SbB<sub>5</sub>N<sub>6</sub> (No. 187)
functional: rVV10
average volume per atom: 12.2 Å³/atom

CaMgH4 (P21/m)
functional: PBE
wavenumber of the lowest-lying optical phonon at the Brillouin zone centre (negative if imaginary): 106.2 cm^-1